CH3CH2CHC(ads) → CH3CHCHC(ads) + H(ads) on the Ir(111) surface by RPBE//rev-vdW-DF2 -> energy barrier for the surface reaction from the adsorbed initial state 0.96 eV